First-principles data

According to optB88-vdW//r2SCAN+rVV10, the reaction C2H5S2* + H* → ethanedithiol at a full inhibitor layer of 1,2-ethanedithiol (bound by ethanedithiol + OH* → C2H5S2* + H2O; 3.3 per nm²) on amorphous HfO2 with 6.7 OH per nm² (1.19 nm² cell) (remark: r2SCAN+rVV10 missed its lab check on layers' densities and losses; one patch of a glass that a learned potential made) has an activation energy (E<sub>act</sub>) of 0.75 eV, a reaction energy before product desorption of 0.51 eV, an E<sub>rxn</sub>, separated final state of 1.76 eV and an energy of desorption of the volatile product of 1.24 eV.

At the r2SCAN+rVV10 level, the reaction F* + Hf(NMe2)4 → NMe2* + HfF(NMe2)3 (Hf(NMe2)4 = tetrakis(dimethylamido)hafnium) on TiN(111):F (one F in each N site of the next layer to grow) (0.93 nm² cell) (remark: this method missed its lab check on barriers; crowded by its periodic images; the saddle may be that of another motion) shows an E<sub>TS</sub> − E<sub>IS</sub>, with the adsorbed state as initial state (IS) of 1.51 eV and a transition-state energy relative to the separated reactants of 0.80 eV.

According to rev-vdW-DF2//r2SCAN+rVV10, the reaction [C6H5N]H* + Ru(EtCp)2 → [C6H5N]Ru(EtCp)* + EtCpH (Ru(EtCp)2 = bis(ethylcyclopentadienyl)ruthenium) at a full inhibitor layer of aniline (bound by aniline → C6H6N* + H*; 1.4 per nm²), less one molecule per cell, on dried amorphous SiO2, with strained, exposed Si and 1.4 free OH per nm² (1.45 nm² cell) (remark: not checked against measurements; crowded by its periodic images; one patch of a glass that a learned potential made; the slab has a lower form) has an E<sub>TS</sub> − E<sub>IS</sub>, with the adsorbed state as initial state (IS) of 2.82 eV.

According to RPBE//r2SCAN+rVV10, the reaction C8H17S* → C8H16 + SH* at a full inhibitor layer of 1-octanethiol (bound by OctSH → C8H17S* + ½ H2; 5.7 per nm²) on clean Ru(0001) (1.57 nm² cell) (remark: r2SCAN+rVV10 missed its lab check on layers' densities and losses) has an activation energy (E<sub>act</sub>) of 1.76 eV, a reaction energy before product desorption of 1.17 eV, an E<sub>rxn</sub>, separated final state of -0.14 eV and an energy of desorption of the volatile product of -1.32 eV.

According to r2SCAN+rVV10, the reaction Ru(EtCp)* + H2 → RuH(EtCp)* + H* (with that H on an atom that held the fragment) on amorphous Si3N4 with 4.3 NH2 and 4.3 NH per nm², carrying the product of N-H* + Ru(EtCp)(NC4H4) → N-Ru(EtCp)* + pyrrole (1.16 nm² cell) (remark: not checked against measurements; a higher saddle may lie on the way; a lower path may exist; its edge-sharing tetrahedra may be unusually reactive; one patch of a glass that a learned potential made; the precursor's own reaction is doubtful; the slab has a lower form) has an E<sub>TS</sub> − E<sub>IS</sub>, with the adsorbed state as initial state (IS) of 0.90 eV and a transition-state energy relative to the separated reactants of 0.81 eV.